Simulation summary

Fe₂Nb₂Y (space group I4/mmm, no. 139), Nᵢ⁰ center, 25-atom cell, from the pure elements by optB88-vdW (remark: doubtful: it includes the strain energy of another functional's geometry) -> E_f -1.43 eV